{"compound": "4H-ZnS", "space_group": "P63mc", "system": "+1.6% uniaxial strain along [0001], other dimensions held", "method": "r2SCAN", "E_strain [meV atom⁻¹]": 2.086, "axial stress under uniaxial loading (tensile positive) [GPa]": 2.366}
{"compound": "Ca3 Cd1 O4", "space_group": "Pmmm, #47", "system": "-1% (001) biaxial strain", "method": "PET-OMAD-S+D3(BJ) (machine-learned potential)", "E_strain [meV atom⁻¹]": 2.032, "average in-plane stress (tensile positive) [GPa]": -2.519}
{"compound": "AlBN2", "space_group": "Cm", "system": "+0.75% biaxial strain in the (001) plane", "method": "r²SCAN+rVV10", "E_strain [meV atom⁻¹]": 1.543, "average in-plane stress (tensile positive) [GPa]": 4.059}
{"compound": "Cd2 Ge1 Se4", "space_group": "I-42m, #121", "system": "+2.4% (001) biaxial strain", "method": "r2SCAN", "E_strain [meV atom⁻¹]": 2.478, "average in-plane stress (tensile positive) [GPa]": 0.586}
{"compound": "Al1 Sb1", "system": "-3% strain along the [111] axis, no transverse cell relaxation", "method": "r2SCAN", "E_strain [meV atom⁻¹]": 9.478, "axial stress under uniaxial loading (tensile positive) [GPa]": -3.482}
{"compound": "AgIn3Sb2Te2", "space_group": "P-4m2", "system": "+3% biaxial strain in the (001) plane, other dimensions held", "method": "PET-OMAD-S+D3(BJ) (machine-learned potential)", "E_strain [meV atom⁻¹]": 16.64, "average in-plane stress (tensile positive) [GPa]": 2.643}
{"compound": "Co2 Cu2 Ni1 Pt1", "space_group": "P4/mmm, #123", "system": "+0.5% (001) biaxial strain", "method": "SevenNet-l3i5 (machine-learned potential)", "E_strain [meV atom⁻¹]": 0.271, "average in-plane stress (tensile positive) [GPa]": 0.713}
{"compound": "ordered Zr0.5Ti0.5S3", "space_group": "Pm, #6", "system": "+3.6% [010]/[001] shear strain", "method": "PET-OMat-S+D3(BJ) (machine-learned potential)", "E_strain [meV atom⁻¹]": 2.089, "shear stress σs [GPa]": 0.966}
{"compound": "ordered Mg0.5Zn0.5Hf0.5Ti0.5N2", "space_group": "P2/m, #10", "system": "(001) plane strained biaxially by +2.4%, remaining dimensions unchanged", "method": "r2SCAN", "E_strain [meV atom⁻¹]": 18.68, "average in-plane stress (tensile positive) [GPa]": 11.27}
{"compound": "Hf3PbO8", "space_group": "Immm", "system": "-3% biaxial strain in the (001) plane, other dimensions held", "method": "PBEsol", "E_strain [meV atom⁻¹]": 42.45, "average in-plane stress (tensile positive) [GPa]": -19.01}
{"compound": "cubic NbC", "system": "-1% (110) biaxial strain", "method": "PET-OMAD-S (machine-learned potential)", "E_strain [meV atom⁻¹]": 3.256, "average in-plane stress (tensile positive) [GPa]": -4.828}
{"compound": "TlHF2", "space_group": "R-3m", "system": "+1% uniaxial strain along [0001]", "method": "PBEsol", "E_strain [meV atom⁻¹]": 0.092, "axial stress under uniaxial loading (tensile positive) [GPa]": 0.157}
{"compound": "In1 Sn1", "space_group": "P4/mmm, #123", "system": "uniaxial strain ε = +1% along [100]", "method": "r²SCAN+SOC", "remark": "doubtful: the k-mesh, or the interpolation on it, may be too coarse", "E_strain [meV atom⁻¹]": 0.663, "axial stress under uniaxial loading (tensile positive) [GPa]": 0.715}
{"compound": "orthorhombic SnS", "space_group": "Pnma, #62", "system": "+3% (001) biaxial strain", "method": "MACE-MPA-0 (machine-learned potential)", "E_strain [meV atom⁻¹]": 3.585, "average in-plane stress (tensile positive) [GPa]": 0.726}
{"compound": "ordered Hg0.375Zn0.625S0.625Se0.375", "space_group": "P3m1, #156", "system": "-1.2% (0001) biaxial strain", "method": "Stillinger-Weber (force field)", "E_strain [meV atom⁻¹]": 2.315, "average in-plane stress (tensile positive) [GPa]": -1.349}
{"compound": "In4GaP2Sb3", "space_group": "R3m", "system": "+2.4% biaxial strain in the (0001) plane, other dimensions held", "method": "r2SCAN", "E_strain [meV atom⁻¹]": 12.93, "average in-plane stress (tensile positive) [GPa]": 2.713}
{"compound": "Al1 Ga1 N3 Sc1", "space_group": "P3m1, #156", "system": "-0.75% (0001) biaxial strain", "method": "TM", "E_strain [meV atom⁻¹]": 2.239, "average in-plane stress (tensile positive) [GPa]": -4.636}
{"compound": "Nb1 Ru2 Ti1", "space_group": "P4/mmm, #123", "system": "+2.4% [100]/[001] shear strain", "method": "PET-OMAD-S (machine-learned potential)", "E_strain [meV atom⁻¹]": 2.080, "shear stress σs [GPa]": 1.878}
{"compound": "Mg6 O7 Zn1", "space_group": "I4/mmm, #139", "system": "+0.8% (110) biaxial strain", "method": "rigid-ion Morse (force field)", "E_strain [meV atom⁻¹]": 1.190, "average in-plane stress (tensile positive) [GPa]": 2.469}
{"compound": "Al4 As4 Ga2 N1 P1", "space_group": "Cm, #8", "system": "+4.5% [001]/[010] shear strain", "method": "PBEsol", "E_strain [meV atom⁻¹]": 6.292, "shear stress σs [GPa]": 2.253}
{"compound": "O4 Sn3", "space_group": "P2_1/c, #14", "system": "+2.4% (100) biaxial strain", "method": "rVV10", "E_strain [meV atom⁻¹]": 8.015, "average in-plane stress (tensile positive) [GPa]": 3.000}
{"compound": "Al2 Se3", "space_group": "Cc, #9", "system": "(001) plane strained biaxially by +2%, remaining dimensions unchanged", "method": "PBEsol+D3(BJ)", "E_strain [meV atom⁻¹]": 4.923, "average in-plane stress (tensile positive) [GPa]": 1.611}
{"compound": "Fe1 Pd1 Pt1 Ta1", "space_group": "I-4m2, #119", "system": "+2% (001) biaxial strain", "method": "EAM (force field)", "remark": "doubtful: it relaxed to a cell whose proportions differ from the given one's by over 8%", "E_strain [meV atom⁻¹]": 2.826, "average in-plane stress (tensile positive) [GPa]": 1.394}
{"compound": "ordered Ga0.5Al0.5N", "space_group": "Pmmn, #59", "system": "-2% (100) biaxial strain", "method": "PET-OMat-S+D3(BJ) (machine-learned potential)", "E_strain [meV atom⁻¹]": 13.97, "average in-plane stress (tensile positive) [GPa]": -12.90}